Simulation summary

We ran r2SCAN+rVV10 on the (110) surface of tetragonal Nb5Cr4Fe (space group P4/mmm, #123) (6.5-Å-thick slab) and found that its workfunction is 4.58 eV. When the (10-11) surface of trigonal Nb10Ge7 (space group P-31m, #162) (8.4-Å-thick slab) is calculated with DFT-PBEsol, the workfunction is 3.93 eV. When the (001) surface of tetragonal MoNi2 (space group I4/mmm, #139) (10.7-Å-thick slab) is calculated with DFT (LDA), the workfunction is 4.59 eV. We ran DFT (r2SCAN) on the (100) surface of tetragonal PbTe3 (space group P4/nmm, #129) (13.4-Å-thick slab) (remark: doubtful) and found that its workfunction is 4.51 eV. When the (100) surface of tetragonal Pd2Ge (space group I4/mmm, #139) (13.9-Å-thick slab) is calculated with DFT-PBEsol, the workfunction is 4.75 eV. When the (10-10) surface of hexagonal YAuSi (space group P-62m, #189) (6.0-Å-thick slab) is calculated with DFT-PBEsol, the workfunction is 3.20 eV. We ran hybrid DFT (HSE06) on the (010) surface of orthorhombic BaAg5Zn2 (space group Immm, #71) (7.6-Å-thick slab) and found that its workfunction is 3.41 eV. We ran r2SCAN+SOC on the (11-20) surface of hexagonal CaYPt4Sn2 (space group P-6m2, #187) (11.3-Å-thick slab) and found that its workfunction is 3.99 eV. We ran v2-sregTM on the (001) surface of tetragonal Rh2Pt (space group I4/mmm, #139) (11.5-Å-thick slab) and found that its workfunction is 5.23 eV. When a (110) film of Sr2Ni3 (about 9 Å thick, with La for the outermost Sr) is calculated with vdW-DF2, the workfunction is 3.38 eV. When a (110)-oriented slab of ordered CaSnAs0.5P0.5 (slab thickness of about 12 Å) is calculated with DFT-PBEsol, the workfunction is 3.91 eV. We ran DFT (LDA) on a (100)-oriented slab of SrAuBi2 (approximately 7 Å thick, indexed in the ordered unit cell, with Ba on the outermost Sr sites) and found that its workfunction is 3.02 eV. We ran optB88-vdW on the (101) surface of tetragonal HfZr2Ga2 (space group P4/mbm, #127) (11.5-Å-thick slab) and found that its workfunction is 3.93 eV. When a neutral molybdenum antisite on the silver site in a sheet of Ag2MoBr6 (simulation box of 36 atoms) is calculated with DFT (LDA), the workfunction is 5.85 eV. When bismuth on the tellurium site (next to 1 Ti and 2 Zr) in a sheet of ordered Zr0.75Ti0.25Te2 (1 out of 24) is calculated with vdW-DF2, the workfunction is 5.27 eV. We ran hybrid DFT (HSE06) on tin on the rhodium site in a sheet of RhSbS3 (1 out of 8) (remark: doubtful) and found that its workfunction is 5.14 eV.